First-principles data

* cubic Ti3Sn (Pm-3m), copper atom occupying a tin lattice site (Cu_Sn), 1 out of 8: DFT (r2SCAN) energy of substitution 1.29 eV
* orthorhombic In2Al (Fddd), neutral indium vacancy defect (Vac_In) (13-fold site), 36-atom supercell, In-rich conditions: r²SCAN+D3(BJ)-ATM+SOC (remark: doubtful: it includes the strain energy of another functional's geometry) E_f 0.53 eV